* zirconium trialuminide(1 0 1) slab (I4/mmm), D023 structure, 15.6 Å slab, relaxed in the 1×1 cell, cut between atomic planes 0.49 Å apart, with Al outermost on both sides, on one of the slab's two faces, for the outermost Al atom: DFT-r2SCAN shortest Al-Al distance, lower of its 2 distinct values 2.567 Å, shortest aluminum–aluminum separation, upper of 2 distinct values 2.81 Å